When As and Nb on each other's sites in NbAs in I41md (charge: 0) is calculated with DFT (r2SCAN), the formation energy of a close antisite pair is 5.80 eV.
When the Sb_Zn–Zn_Sb double antisite in tetragonal ZnLaSbO in P4/nmm, tetragonal (charge: 0) is calculated with DFT (r2SCAN), the formation energy of a close antisite pair is 4.39 eV.